First-principles data

crystal, space group, functional, DOS(EF) (with SOC) [per eV per atom]
Pt₂LaGe₃, No. 139, DFT (r2SCAN), 0.58
Hg₃Rb₄F₁₂, No. 166, DFT (r2SCAN), 0.27